{"compound": "rhombohedral LaAlO₃", "space_group": "R3̄c", "system": "La vacancy defect paired with a F-for-O substitution, lowest-energy structure taken separately for each charge", "method": "DD-r2SCAN", "remark": "not checked against measurements", "transition level above valence band (0/-1) [eV]": 1.00}